Computed values

With DFT-PBEsol, we obtain for the band of the antisymmetric N-H stretch of NH2 bonded to Hf (3 modes per cell) at the reacting site after the step N-HfCl(NH2)2* + NH3 → N-Hf(NH2)3* + HCl (earlier: HfCl4 binds at N-H and loses Cl as HCl, then NH3 replaces the grafted group's Cl with NH2, releasing HCl (twice)) on β-Si₃N₄(0001) surface terminated with 6.0 NH₂ and 6.0 NH per nm² (supercell cross-section 1.5 nm²) (remark: not checked against measurements; the product may have lower forms; rough, from few k-points) an IR intensity per cell summed over both in-plane directions of 2.3 km/mol.
With DFT-PBEsol, we obtain for the band of the Si-H stretch of SiH bonded to three Si (2 modes per cell) at the reacting site before the step Br* + H* → HBr(g) (at two bonded surface atoms (Ge-Br and Ge-H)) on H/Si(110) (H-capped everywhere but the reacting site) (supercell cross-section 1.3 nm²) (remark: not checked against measurements) a surface-normal component of the infrared intensity per cell of 7.7 km/mol.
With rev-vdW-DF2, we obtain for the band of the torsion of OH bonded to Si (mixed with the bend of OH bonded to Hf; one mode per cell) at the reacting site after the step O-HfI3* + H2O → O-HfI2(OH)* + HI (earlier: HfI4 binds at O-H and loses I as HI) on α-cristobalite SiO₂(101) surface with 4.9 single silanol groups per nm² (supercell cross-section 1.6 nm²) (remark: not checked against measurements; the product may have lower forms; less sure, as it couples to atoms that were held) a surface-normal component of the infrared intensity per cell of 4.1 km/mol.
Calculations on the band of the C-H stretch of CH3 bonded to Al and Ru (the higher in wavenumber of 2 such; one mode per cell) at the reacting site after the step AlMe3 → AlMe2* + Me* on Ru(0001), with a quarter layer of O in hcp hollows (2×2) (supercell cross-section 1.0 nm²) with r2SCAN+rVV10 (remark: not checked against measurements; the product may have lower forms) yield a surface-normal component of the infrared intensity per cell of 1.9 km/mol.